Simulation summary

BaSr4O5 in C2/m by Boltzmann equation in r2SCAN -> proportion of κ_L due to wave-like phonon tunnelling at room temperature (Boltzmann equation, r2SCAN) 8.62 %, κ_L,max/κ_L,min (r2SCAN, 300 K) 1.55, κ_lat along the lowest-conductivity axis (T = 300 K, r²SCAN) 3.23 W m⁻¹ K⁻¹, mode-averaged phonon linewidth normalized by frequency at room temperature with the r2SCAN meta-GGA 3.8 %, orientation-averaged phonon thermal conductivity at room temperature from r²SCAN Boltzmann transport calculations 4.16 W m⁻¹ K⁻¹
MgHgSe2 in I-42d by r2SCANh -> computed min. direct gap 1.73 eV, computed band gap with SOC 1.63 eV, ρ_calc 5.75 g/cm^3, energy relative to competing phases 12 meV per atom